Simulation summary

Task: estimate the PBE result for rutile SnO2 (space group P42/mnm) (+2% biaxial strain in the (001) plane, other dimensions held) (remark: doubtful).
Answer: energy relative to the unstrained cell 9.599 meV/atom

Q: What does rigid-ion Morse (force field) give for zirconium germanate (space group Pmn2$_{1}$) ((100) plane strained biaxially by +1.5%)?
A: The energy relative to the unstrained cell is 7.250 meV/atom and the mean in-plane stress, positive in tension is 6.830 GPa.

Q: What does LDA give for PbSi5C6 (space group P3m1) (-3.6% biaxial strain in the (0001) plane, other dimensions held)?
A: The energy relative to the unstrained cell is 53.34 meV/atom and the mean in-plane stress, positive in tension is -22.89 GPa.

Task: estimate the r²SCAN result for Li2AgSb (space group Cmcm) (+2.4% biaxial strain in the (001) plane).
Answer: energy relative to the unstrained cell 4.119 meV/atom and mean in-plane stress, positive in tension 1.268 GPa

Task: estimate the PBE result for Ba$_{2}$ZrTiO$_{6}$ (space group P4mm) ((110) plane strained biaxially by +1.5%).
Answer: energy relative to the unstrained cell 4.531 meV/atom and mean in-plane stress, positive in tension 3.509 GPa

Q: What does rigid-ion Morse (force field) give for Nd2O3 (space group P-3m1) (+1.5% biaxial strain in the (0001) plane, other dimensions held)?
A: The energy relative to the unstrained cell is 5.631 meV/atom and the mean in-plane stress, positive in tension is 3.681 GPa.

Task: estimate the PBE+D3(BJ) result for Bi$_{2}$SbTe$_{3}$ (space group P3m1) ((0001) biaxial strain, ε$_{∥}$ = +2%, ε$_{⊥}$ = 0).
Answer: energy relative to the unstrained cell 7.752 meV/atom and mean in-plane stress, positive in tension 1.821 GPa

Q: What does rigid-ion Morse (force field) give for anatase TiO2 (space group I41/amd) (+4.5% shear strain between [100] and [001])?
A: The energy relative to the unstrained cell is 5.386 meV/atom and the shear stress is 3.382 GPa.

Task: estimate the LDA result for zirconium titanate (space group I$\bar{4}$m2) ((001) biaxial strain, ε$_{∥}$ = +2%, ε$_{⊥}$ = 0).
Answer: energy relative to the unstrained cell 13.71 meV/atom and mean in-plane stress, positive in tension 8.793 GPa

Q: What does GFN1-xTB (tight binding) give for wurtzite indium nitride ((11$\bar{2}$0) plane strained biaxially by +0.5%)?
A: The energy relative to the unstrained cell is 0.340 meV/atom and the mean in-plane stress, positive in tension is 0.621 GPa.

Q: What does PW91 give for Ge5Si3 (space group P3m1) (-1% uniaxial strain along [11-20])?
A: The energy relative to the unstrained cell is 0.979 meV/atom and the uniaxial stress, positive in tension is -1.391 GPa.

Q: What does PBEsol give for Bi$_{2}$FeAlO$_{6}$ (space group R3) ((0001) plane strained biaxially by +2%) (remark: not the ground state; doubtful: two programs disagree under PBEsol)?
A: The energy relative to the unstrained cell is 9.324 meV/atom.

Task: estimate the revPBE+D3(BJ) result for InAlPSb (space group Pmm2) ((001) plane strained biaxially by -2%).
Answer: energy relative to the unstrained cell 5.876 meV/atom and mean in-plane stress, positive in tension -1.793 GPa

Task: estimate the r²SCAN result for GaIn$_{3}$Sb$_{4}$ (space group Amm2) (uniaxial strain ∥ [010]: +3.6%).
Answer: energy relative to the unstrained cell 8.459 meV/atom and uniaxial stress, positive in tension 2.200 GPa

Q: What does PET-OMAD-S (machine-learned potential) give for Ni5Ga3 (space group Cmmm) (+2% uniaxial strain along [001])?
A: The energy relative to the unstrained cell is 2.066 meV/atom and the uniaxial stress, positive in tension is 3.063 GPa.

Task: estimate the HSE06+D3(BJ) result for La$_{2}$TaSbO$_{8}$ (space group Cm) ((010) plane strained biaxially by +1%) (remark: doubtful: it includes the strain energy of another functional's geometry).
Answer: energy relative to the unstrained cell 4.615 meV/atom

Q: What does PBEsol give for HgCdSTe (space group P3m1) (uniaxial strain ∥ [11$\bar{2}$0]: +0.75%)?
A: The energy relative to the unstrained cell is 0.157 meV/atom and the uniaxial stress, positive in tension is 0.280 GPa.

Task: estimate the PET-OMat-S (machine-learned potential) result for Sr$_{2}$Ag$_{5}$Zn$_{5}$ (space group P6mm) ((0001) plane strained biaxially by +1%).
Answer: energy relative to the unstrained cell 1.075 meV/atom and mean in-plane stress, positive in tension 0.811 GPa

Task: estimate the PET-OMAD-S (machine-learned potential) result for an ultrathin sheet of NbMoS$_{4}$ (in-plane uniaxial ε = +1%, ⊥ shortest lattice translation).
Answer: energy relative to the unstrained cell 0.771 meV/atom and uniaxial stress, positive in tension 0.818 N/m

Q: What does PET-MAD-S 1.6 (machine-learned potential) give for a sheet of BiSbS3 (+1.6% biaxial strain in its plane)?
A: The energy relative to the unstrained cell is 2.153 meV/atom and the mean in-plane stress, positive in tension is 0.733 N/m.

Task: estimate the PET-OMat-S (machine-learned potential) result for SnSi$_{5}$C$_{6}$ (space group P3m1) (uniaxial [0001] strain of +2%, laterally clamped).
Answer: energy relative to the unstrained cell 6.503 meV/atom and uniaxial stress, positive in tension 8.449 GPa

Task: estimate the LDA result for magnesium arsenide (space group Pn$\bar{3}$m) ((001) plane strained biaxially by +1.6%).
Answer: energy relative to the unstrained cell 3.844 meV/atom and mean in-plane stress, positive in tension 1.675 GPa

Task: estimate the PET-OMAD-S (machine-learned potential) result for rock-salt SnSb (space group Fm-3m) (+1% biaxial strain in the (001) plane).
Answer: energy relative to the unstrained cell 2.288 meV/atom and mean in-plane stress, positive in tension 1.272 GPa

Task: estimate the r²SCAN result for KLiNb$_{2}$O$_{6}$ (space group R3m) ((0001) biaxial strain, ε$_{∥}$ = +1.6%, ε$_{⊥}$ = 0).
Answer: energy relative to the unstrained cell 3.330 meV/atom and mean in-plane stress, positive in tension 2.114 GPa

Q: What does PBE+D3(BJ) give for 3R-MoSSe (space group R3m) ((0001) plane strained biaxially by -3%)?
A: The energy relative to the unstrained cell is 27.30 meV/atom and the mean in-plane stress, positive in tension is -8.318 GPa.

Q: What does SevenNet-0 (machine-learned potential) give for lead fluorosilicate (space group R$\bar{3}$) ((10$\bar{1}$0) plane strained biaxially by +0.5%)?
A: The energy relative to the unstrained cell is 0.085 meV/atom and the mean in-plane stress, positive in tension is 0.167 GPa.

Q: What does MACE-MPA-0 (machine-learned potential) give for Sn$_{2}$GeSiO$_{8}$ (space group Cmmm) (uniaxial strain ∥ [001]: -1.2%)?
A: The energy relative to the unstrained cell is 1.498 meV/atom and the uniaxial stress, positive in tension is -3.761 GPa.

Task: estimate the PET-MAD-S 1.6 (machine-learned potential) result for BaSrTi2O6 (space group Amm2) (+0.75% uniaxial strain along [001]).
Answer: energy relative to the unstrained cell 0.259 meV/atom and uniaxial stress, positive in tension 0.843 GPa

Q: What does SevenNet-l3i5 (machine-learned potential) give for K$_{2}$TaNbO$_{6}$ (space group R3m) ((11$\bar{2}$0) biaxial strain, ε$_{∥}$ = -4.5%, ε$_{⊥}$ = 0)?
A: The energy relative to the unstrained cell is 64.70 meV/atom and the mean in-plane stress, positive in tension is -20.31 GPa.

Task: estimate the SevenNet-l3i5 (machine-learned potential) result for wurtzite InAs (space group P63mc) (+2.4% biaxial strain in the (11-20) plane, other dimensions held).
Answer: energy relative to the unstrained cell 11.58 meV/atom and mean in-plane stress, positive in tension 2.483 GPa

Task: estimate the CHGNet 0.3.0 (machine-learned potential) result for tetragonal Ruddlesden-Popper Sr3Hf2O7 (space group I4/mmm) (+2.4% uniaxial strain along [110]).
Answer: energy relative to the unstrained cell 3.340 meV/atom and uniaxial stress, positive in tension 3.083 GPa

Q: What does PET-MAD-S 1.6 (machine-learned potential) give for ZrScInC (space group P$\bar{6}$m2) ((10$\bar{1}$0) plane strained biaxially by -2%)?
A: The energy relative to the unstrained cell is 9.994 meV/atom and the mean in-plane stress, positive in tension is -4.514 GPa.